DFT results

Crystal & Space group & Theory & Energy relative to the C2221 phase [meV atom⁻¹] \\
\hline
fluorite-type SiO2 & Fm-3m & BKS (force field) & 738.6 \\